{"compound": "C₂HN₇O₆(021) surface", "space_group": "P2₁/c, monoclinic", "method": "r2SCAN+rVV10", "surface energy [J/m2]": 0.19}
{"compound": "cesium silver vanadium sulfide (Cs₂AgVS₄)", "space_group": "Fddd, orthorhombic", "system": "(013) slab", "method": "r²SCAN", "surface energy [J/m2]": 0.20}
{"compound": "Ga4Sb3As", "space_group": "I-42m", "system": "(110) surface", "method": "r²SCAN", "surface energy [J/m2]": 0.58}
{"compound": "neodymium bismuth telluride (Nd₅Bi₄Te)", "space_group": "I4/m, tetragonal", "system": "(310) slab", "method": "r2SCAN+rVV10", "surface energy [J/m2]": 0.65}
{"compound": "magnesium mercury telluride (Mg₃HgTe₄)", "space_group": "P4̄3m, cubic", "system": "(110) slab", "method": "r2SCAN+rVV10", "surface energy [J/m2]": 0.41}
{"compound": "WMo intermetallic", "space_group": "Cmmm, orthorhombic", "system": "(201) slab", "method": "r²SCAN", "surface energy [J/m2]": 3.70}
{"compound": "K₂H₃PO₈Se(010) surface", "space_group": "Pc, monoclinic", "method": "r²SCAN", "remark": "perhaps lowered by a distortion", "surface energy [J/m2]": 0.55}
{"compound": "Ti₂NbMo₂ intermetallic", "space_group": "R3̄m, rhombohedral", "system": "(101̄0) slab", "method": "r²SCAN", "surface energy [J/m2]": 2.65}